Computed values

According to r²SCAN+rVV10, Al2TeSe4 (space group I4/m, no. 87) has a maximum directional lattice thermal conductivity at 300 K from the Boltzmann transport equation with r2SCAN of 6.45 W/mK.
At the r²SCAN+rVV10 level, ordered AlSb0.25As0.75 (space group P-43m, no. 215) shows a formation energy of -0.5 eV atom⁻¹.
At the r²SCAN+rVV10 level, Ta2VSe6 (space group P-31m, no. 162) shows a calculated E_gap of 0.0 eV.
At the r²SCAN level, AgInSnS4 (space group Imma, no. 74) shows a κL along a at 300 K (BTE, r2SCAN) of 2.30 W/mK, a BTE-calculated b-direction phonon thermal conductivity κph at 300 K in r2SCAN of 1.94 W/mK, a c-axis phonon thermal conductivity κph at T = 300 K (Boltzmann transport equation, r²SCAN meta-GGA) of 2.45 W/mK, a phonon MFP at 50% of cumulative κL at 300 K from the Boltzmann transport equation with r2SCAN of 55.9 nm, an isotopically pure average lattice thermal conductivity at 300 K (r2SCAN, BTE) of 2.24 W/mK and a four-phonon scattering fraction for heat-carrying modes at 300 K from the Boltzmann transport equation with r2SCAN of 10.7 %.
At the HSE06 level, Hf3SnO8 (space group P2, no. 3) (carriers: holes) shows a HSE06 hole effective mass along the lightest direction of 2.20 m0, a HSE06 hole effective mass along the heaviest direction of 5.69 m0, an assured DOS mass md* for holes from HSE06 of 3.55 m0, a Nv*K* for holes (HSE06) of 2.1, an assured hole complexity factor calculated with the HSE06 hybrid functional of 1.3 and a min[E_VB1(k) − E_VB2(k)] for the top two valence bands near the VBM (HSE06) of 0.02 eV.
At the r²SCAN level, Sr2As2O7 (space group C2/m) shows an atomic volume of 16 Å^3/atom.
According to r²SCAN, Mg2VO3 (space group P-3m1, no. 164) has a formation energy of -2.7 eV atom⁻¹.
According to r²SCAN+rVV10, La2GeCl2 (space group P-3m1, no. 164) has a net magnetic moment μ of 0.0 μ_B/atom.